BaSrTe2 in R-3m, at 300 K
functional: r²SCAN+rVV10
ω at 50% κ_ph accumulation: 53 cm^-1
ω at 90% κ_ph accumulation: 90 cm^-1

Ba3O9Ru2Zn in P-3m1, at 300 K
functional: r²SCAN
ω at 50% κ_ph accumulation: 69 cm^-1
ω at 90% κ_ph accumulation: 212 cm^-1

Ca2Mo3O8 in P-1, at 300 K
functional: r²SCAN+U
ω at 50% κ_ph accumulation: 68 cm^-1
ω at 90% κ_ph accumulation: 180 cm^-1

O2Pd in R-3m, at 300 K
functional: r²SCAN+rVV10
ω at 50% κ_ph accumulation: 136 cm^-1
ω at 90% κ_ph accumulation: 245 cm^-1